tetragonal calcium aluminum sulfide CaAl2S4 (I422, No. 97)
functional: SG4
heat of formation: -1.32 eV/atom